Calculated properties

- zinc-blende BeSe (F-43m): r²SCAN+rVV10 magnetization M 0.00 Bohr magnetons per atom